First-principles data

r2SCAN-D4//ωB97X-D3(BJ) gives the gas-phase electron-impact dissociative ionization W(CO)$_5$(OH$_2$) + e⁻ → H$_2$O⁺ + W(CO)$_5$ + 2e⁻ (remark: not checked against measurements) a thermochemical threshold at 0 K of 13.32 eV.

r2SCAN-D4//ωB97X-D3(BJ) gives the gas-phase dissociation TiEtCl3 → TiCl3 + C2H5 (remark: not checked against measurements) a bond dissociation energy D_0 of 2.16 eV.

rev-vdW-DF2 predicts that Mo(NH$_2$)I$_2$* → Mo(NH$_2$)I* + I* on the Mo/N-terminated β-Mo$_2$N(001) surface (remark: this method missed its lab check; the program warned about an electronic state) has a barrier height from the adsorbed reactant to the transition state of 0.23 eV.

rev-vdW-DF2//r2SCAN+rVV10 predicts that the reaction MoO2Cl2 → MoO2Cl2* (between the inhibitors) at a full inhibitor layer of butyltrihydroxysilane (bound by Si(nBu)(OH)3 → SiC4H11O3* + ½ H2; 5.6 per nm²), less one molecule per cell, on clean (100) surface of TiN (supercell area of 1.78 nm²) (remark: not checked against measurements; the top may be a constrained point on the way into the layer) has a ΔE‡ relative to the separated reactants of -0.09 eV and an energy barrier with respect to the adsorbed state of 0.67 eV.